DFT results

transition-state theory on rev-vdW-DF2//r2SCAN+rVV10 predicts that the reaction SiMe2(C2H4CF3)(NMe2) → SiMe2(C2H4CF3)* + NMe2* (SiMe2(C2H4CF3)(NMe2) = (dimethylamino)dimethyl(3,3,3-trifluoropropyl)silane) on a-HfO2 with an OH site density of 6.7 sites/nm² (lateral cell area 1.19 nm², under 10 Pa of gas) (remark: this method missed its lab check on sticking probabilities; one patch of a glass that a learned potential made; other bonds change too; the product can fall back, so it assumes a further step that takes 1 s; the saddle covers only part of the step; with estimated vibrations) has a log10 of the net rate per site in s⁻¹, ignoring competing reactions (150 °C) of -14.5, a log10 of the net rate per site in s⁻¹, ignoring competing reactions (250 °C) of -15.0, a log10 of the net rate per site in s⁻¹, ignoring competing reactions (350 °C) of -15.3 and a log10 of the net rate per site in s⁻¹, ignoring competing reactions (450 °C) of -15.5.